TM run on Be4Se3S (Amm2) finished: formation energy referenced to the P42/mnm phases of BeS and BeSe = 10.13 meV/atom